LuBe13 (Fm-3c): theory against experiment

Density
- expt.: 3.681 g/cm³ (X-ray density)
- calculated, r2SCAN meta-GGA: 3.77 g/cm³